Computed values

amorphous InGaZnO₄, O atom (bonded to 2 In, 1 Ga and 1 Zn at 1.85 to 2.24 Å), defect-free, quenched sample 6 | LAK on r2SCAN geometries (remark: such values missed their lab check; a learned potential made the glass) | ¹⁷O quadrupolar coupling constant C_Q: 3.59 MHz